Computed values

Q: What does r²SCAN+D3(BJ) give for ZrSSe (#156) (+3% isotropic strain within the (0001) plane)?
A: The (0001) out-of-plane strain is -1.473 %.

Q: What does r2SCAN give for TiSiC2 (#160) (+2% isotropic strain within the (0001) plane)?
A: The (0001) out-of-plane strain is -0.990 %.

Q: What does HSE06 give for Pb2Sn2SeTe3 (#160) (-0.5% isotropic strain within the (0001) plane)?
A: The (0001) out-of-plane strain is 0.600 %.

Q: What does r2SCAN give for SnSi5 (#156) (-1.5% isotropic strain within the (0001) plane)?
A: The (0001) out-of-plane strain is 0.627 %.

Q: What does r2SCAN give for MgYAu2Cd2 (#164) (+1% isotropic strain within the (0001) plane)?
A: The (0001) out-of-plane strain is -0.810 %.

Task: estimate the r2SCAN result for Y2CrN (#166) (-1.5% isotropic strain within the (0001) plane).
Answer: (0001) out-of-plane strain 0.649 %

Q: What does HSE06 give for Ce2N2Se (#164) (-2% isotropic strain within the (0001) plane)?
A: The (0001) out-of-plane strain is 1.573 %.

Task: estimate the r2SCAN result for In2AlP2As (#156) (-4.5% isotropic strain within the (0001) plane).
Answer: (0001) out-of-plane strain 2.616 %

Q: What does r2SCAN give for Cd3HgSb4As4 (#160) (+3% isotropic strain within the (0001) plane)?
A: The (0001) out-of-plane strain is -1.755 %.

Q: What does r²SCAN+D3(BJ) give for GaSnSe3 (#162) (+0.75% isotropic strain within the (0001) plane)?
A: The (0001) out-of-plane strain is -0.402 %.

Q: What does r2SCAN give for Mg3Ga2O6 (R3m) (-1.6% biaxial strain in the (0001) plane)?
A: The (0001) out-of-plane strain is 1.202 %.

Q: What does r2SCAN give for hexagonal-diamond Ge (#194) (+0.8% isotropic strain within the (0001) plane)?
A: The (0001) out-of-plane strain is -0.240 %.

Q: What does r²SCAN+D3(BJ) give for MgTe (#166) (+1% isotropic strain within the (0001) plane)?
A: The (0001) out-of-plane strain is -0.526 %.

Task: estimate the r2SCAN result for In5N2PAs2 (R3m) (+1.6% biaxial strain in the (0001) plane).
Answer: (0001) out-of-plane strain -1.014 %

Q: What does HSE06 give for In3Ga4P6As (R3m) (-1.5% biaxial strain in the (0001) plane)?
A: The (0001) out-of-plane strain is 0.751 %.

Task: estimate the HSE06 result for LaCu2InO4 (#164) (+3% isotropic strain within the (0001) plane).
Answer: (0001) out-of-plane strain -2.059 %

Q: What does r2SCAN give for In3Ga2As4Sb (R3m) (+1% biaxial strain in the (0001) plane)?
A: The (0001) out-of-plane strain is -0.516 %.

Task: estimate the HSE06 result for Sc2PbSnO6 (#146) (+3% isotropic strain within the (0001) plane).
Answer: (0001) out-of-plane strain -2.469 %

Task: estimate the HSE06 result for CaBi2HfO6 (#146) (-1.2% isotropic strain within the (0001) plane).
Answer: (0001) out-of-plane strain 0.418 %

Q: What does HSE06 give for BaCO3 (R3m) (-1% biaxial strain in the (0001) plane)?
A: The (0001) out-of-plane strain is 1.594 %.

Q: What does HSE06+D3 give for HfRuI6 (#162) (+0.75% isotropic strain within the (0001) plane)?
A: The (0001) out-of-plane strain is -0.110 %.

Task: estimate the r2SCAN result for MgZn2N2 (#164) (+1% isotropic strain within the (0001) plane).
Answer: (0001) out-of-plane strain -0.895 %

Q: What does r²SCAN+D3(BJ) give for Hf2TiS2Se4 (#156) (-1.5% isotropic strain within the (0001) plane)?
A: The (0001) out-of-plane strain is 0.685 %.

Task: estimate the r2SCAN result for MgZn5S4Se2 (#156) (-1% isotropic strain within the (0001) plane).
Answer: (0001) out-of-plane strain 0.616 %